{"formula": "B1 zirconium nitride", "case": "under +1.5% shear between [001] and [110]", "xc": "HSE06 hybrid DFT", "electronic density of states near the Fermi level (within about 0.2 eV) [states/eV per atom]": 0.276, "Fermi-surface average of v_F [10⁵ m/s]": 12.10}
{"formula": "LaPtPb₂Si", "sg": "I4mm, #107", "case": "+2.4% [110] uniaxial strain, lateral dimensions fixed", "xc": "HSE12", "electronic density of states near the Fermi level (within about 0.2 eV) [states/eV per atom]": 0.244}
{"formula": "SrAgAl₃Ga₃", "sg": "P4mm, #99", "case": "-1.5% equibiaxial strain in (100)", "xc": "AM05", "electronic density of states near the Fermi level (within about 0.2 eV) [states/eV per atom]": 0.248}
{"formula": "ordered TaRuSi₀.₅Ge₀.₅", "sg": "Pm, #6", "xc": "HISS", "electronic density of states near the Fermi level (within about 0.2 eV) [states/eV per atom]": 0.405}
{"formula": "AgCuF₃", "sg": "Pm3̄m, #221", "xc": "MGGAC", "electronic density of states near the Fermi level (within about 0.2 eV) [states/eV per atom]": 0.344}
{"formula": "Rh2In3", "sg": "P-3m1", "xc": "DFT-LDA", "electronic density of states near the Fermi level (within about 0.2 eV) [states/eV per atom]": 0.654}
{"formula": "USn", "sg": "R3̄m, #166", "xc": "SOGGA", "electronic density of states near the Fermi level (within about 0.2 eV) [states/eV per atom]": 2.171, "Fermi-surface average of v_F [10⁵ m/s]": 2.512, "electron spin polarization in an energy window around E_F [%]": 51.07, "highest spin moment of any atom [Bohr magnetons]": 1.740}
{"formula": "ZrTi5Sn2O", "sg": "Cm", "xc": "HSE06 hybrid DFT", "electronic density of states near the Fermi level (within about 0.2 eV) [states/eV per atom]": 0.573}